DFT results

| formula | system | theory | remark | ΔE relative to the polar Pca2_1 phase [meV per formula unit] |
|---|---|---|---|---|
| t-phase Hf0.5Zr0.5O2 (space group P42/nmc) with 12.5 cation% Sc and 6.25 cation% Mo | zero pressure, one Hf13Zr13Sc4Mo2O64 SQS | r2SCAN | the same calculation in r2SCAN+rVV10 missed its lab check | 14.2 |
| ZrO2 with the monoclinic P21/c structure and dual cation substitution by La (6.25%) and Mo (3.12%) | zero pressure, one Zr29La2MoO64 SQS | LDA | not checked against measurements | -18.6 |
| antipolar orthorhombic (Pbca) Hf0.5Zr0.5O2 with Cr on 12.5% of the cation sites and compensating vacancies on 3.12% of the O sites | stress-free, one quasi-random Hf14Zr14Cr4O62 cell | PBEsol | not checked against measurements | -2.9 |
| t-phase Hf0.5Zr0.5O2 (space group P42/nmc) with 6.25 cation% Al and 3.12 cation% W | zero pressure, one Zr15Hf14Al2WO64 SQS | r2SCAN | the same calculation in r2SCAN+rVV10 missed its lab check; the tetragonal cell is distorted, and is tetragonal only on average | 2.7 |
| non-polar orthorhombic (Pbcn) HfO2 with Pr on 12.5% of the cation sites and compensating vacancies on 3.12% of the O sites | stress-free, one quasi-random Hf28Pr4O62 cell | HSE06 on r2SCAN+rVV10 geometries | not checked against measurements; the polar phase is strongly distorted | 33.4 |
| non-polar orthorhombic (Pbcn) HfO2 with Se on 3.12% of the anion sites | Hf32O62Se2 periodic cell, no epitaxial constraint, relaxed lattice | HSE06 on r2SCAN+rVV10 geometries | not checked against measurements | -53.3 |
| Sc,V:HfO2, orthorhombic Pbcn, 6.25% Sc + 6.25% V on cation sites | zero pressure, one Hf28Sc2V2O64 SQS | PBEsol | not checked against measurements | 24.7 |